PET-OMAD-S (machine-learned potential) run on pyrochlore bismuth stannate, ε_biax = -2% in the (110) plane finished: energy relative to the unstrained cell = 9.338 meV/atom, mean in-plane stress, positive in tension = -5.590 GPa
r²SCAN run on PtRbCsH4 in I-4m2, No. 119, +2% strain applied along the [100] axis finished: energy relative to the unstrained cell = 0.282 meV/atom, uniaxial stress, positive in tension = 0.201 GPa
r²SCAN run on LiCo2Zr2 in Immm, No. 71, -2% strain applied along the [010] axis finished: energy relative to the unstrained cell = 2.828 meV/atom, uniaxial stress, positive in tension = -2.709 GPa
MACE-MPA-0 (machine-learned potential) run on AlCo5IrMo in Amm2, No. 38, -1.5% (100) biaxial strain, out-of-plane dimension fixed finished: energy relative to the unstrained cell = 8.533 meV/atom, mean in-plane stress, positive in tension = -7.946 GPa
PET-OMat-S (machine-learned potential) run on Cu2NiIr in C2/m, No. 12, ε_biax = +2% in the (100) plane finished: energy relative to the unstrained cell = 11.39 meV/atom, mean in-plane stress, positive in tension = 7.131 GPa
SevenNet-l3i5 (machine-learned potential) run on stannite copper cadmium tin selenide, -3% strain applied along the [100] axis finished: energy relative to the unstrained cell = 1.995 meV/atom, uniaxial stress, positive in tension = -0.791 GPa
N12 run on NaCl-type gallium nitride, ε_biax = +0.75% in the (110) plane finished: energy relative to the unstrained cell = 1.232 meV/atom, mean in-plane stress, positive in tension = 4.042 GPa
r²SCAN run on ZrNa2SeO6 in R-3, No. 148, ε_biax = -1% in the (0001) plane finished: energy relative to the unstrained cell = 2.332 meV/atom, mean in-plane stress, positive in tension = -3.268 GPa
r2SCAN+D4 run on beta-arsenic telluride in R-3m, No. 166, ε_biax = +1.5% in the (0001) plane finished: energy relative to the unstrained cell = 3.517 meV/atom, mean in-plane stress, positive in tension = 1.307 GPa
r²SCAN run on AlInAuCuTe4 in I-4, No. 82, ε_biax = -1.6% in the (110) plane finished: energy relative to the unstrained cell = 4.489 meV/atom, mean in-plane stress, positive in tension = -1.508 GPa
r²SCAN run on Bi2O2ClBr, sheet, +2% biaxial strain in its plane finished: energy relative to the unstrained cell = 7.492 meV/atom, mean in-plane stress, positive in tension = 2.465 N/m
PET-MAD-S 1.6 (machine-learned potential) run on V7NbB8 in C2, No. 5, ε_biax = +2% in the (001) plane finished: energy relative to the unstrained cell = 13.78 meV/atom, mean in-plane stress, positive in tension = 11.42 GPa
r2SCAN+SOC run on perovskite NiLaO3 in R-3c, No. 167, +1.2% strain applied along the [1-100] axis finished: energy relative to the unstrained cell = 0.416 meV/atom, uniaxial stress, positive in tension = 1.670 GPa
r²SCAN run on Cd4Zn4Se7Te in P3m1, +4.5% shear strain between [11-20] and [0001] finished: energy relative to the unstrained cell = 2.531 meV/atom, shear stress = 0.679 GPa
MACE-MPA-0 (machine-learned potential) run on vanadium in Im-3m, No. 229, ε_biax = -2% in the (111) plane finished: energy relative to the unstrained cell = 2.180 meV/atom, mean in-plane stress, positive in tension = -1.720 GPa
PET-OMAD-S (machine-learned potential) run on zinc sulfide in P6_3mc, No. 186, -1.2% strain applied along the [11-20] axis finished: energy relative to the unstrained cell = 0.816 meV/atom, uniaxial stress, positive in tension = -1.165 GPa